compound & space group & system & method & remark & result \\
\hline
orthorhombic LiSb$_{3}$O$_{4}$Br$_{2}$ & #38 & - & DFT (PBEsol) & - & v$_{t}$ (polycrystal) 2.232 km/s; elastic Debye temperature θ$_{D}$ 286.7 K \\
In4BiSb3 & P-43m & +1.6% uniaxial strain along [001] & optB88-vdW & - & minimum optical phonon frequency ω$_{min}$ at the Γ point (imaginary modes negative) 22.05 1/cm \\
monoclinic Sr$_{2}$CaPbTe$_{4}$ & #10 & +1.5% uniaxial strain along [001], other dimensions held & hybrid DFT (HSE06) & - & minimum optical phonon frequency ω$_{min}$ at the Γ point (imaginary modes negative) 40.99 1/cm \\
tetragonal Rb$_{2}$YH$_{5}$ & #107 & - & WC & - & minimum optical phonon frequency ω$_{min}$ at the Γ point (imaginary modes negative) -136.2 1/cm \\
hexagonal SnCdSeTe & #186 & - & LDA+SOC & - & theoretical bandgap energy 0.2 eV \\
hexagonal TaRhP & #189 & - & MACE-MPA-0 (machine-learned potential) & - & G$_{H}$ 91.95 GPa; Young's modulus (Voigt–Reuss–Hill average) 244.2 GPa; C$_{11}$ 351.6 GPa; C$_{12}$ 169.7 GPa; C$_{13}$ 186.4 GPa; C$_{33}$ 340.9 GPa \\
monoclinic Ti$_{2}$MoGa$_{2}$ & #12 & - & hybrid DFT (HSE06) & doubtful: it relaxed to a cell whose proportions differ from the given one's by over 8% & average DOS within approximately ±0.2 eV of the Fermi level 0.304 states/eV per atom; G$_{H}$ 69.86 GPa; Young's modulus (Voigt–Reuss–Hill average) 180.7 GPa; VRH Poisson's ratio 0.293; aggregate compressional wave velocity V$_{P}$ 5.825 km/s; v$_{t}$ (polycrystal) 3.151 km/s \\
1T-SiTe$_{2}$ & - & +1.2% biaxial strain in the (0001) plane & MS-PBEl & - & average DOS within approximately ±0.2 eV of the Fermi level 0.442 states/eV per atom; mean Fermi speed 4.699 10⁵ m/s \\
MgZnSSe & Pmm2 & - & PET-OMat-S (machine-learned potential) & - & average κ$_{L}$ at 300 K 13.02 W m⁻¹ K⁻¹; directionally averaged lattice thermal conductivity at 300 K without isotope scattering 13.69 W m⁻¹ K⁻¹ \\
monoclinic MgMn$_{5}$SSe$_{5}$ & #8 & on the lattice of Ca5MgSSe5 & DFT-LDA & - & maximum spin magnetic moment on a single atom 4.305 μ_B \\
triclinic RuAs$_{4}$ & #2 & - & r2SCAN+D3(BJ)-ATM & - & volume per atom 19 Å^3/atom \\
orthorhombic Li$_{3}$SbSe$_{2}$S$_{2}$ & #42 & - & r2SCAN+D3(BJ) & - & heat of formation -1.0 eV atom⁻¹ \\